HSE06+D3(BJ) gives a SnGeN2(010) slab (space group No. 46) (11.5-Å-thick slab) an ionization energy of 4.79 eV.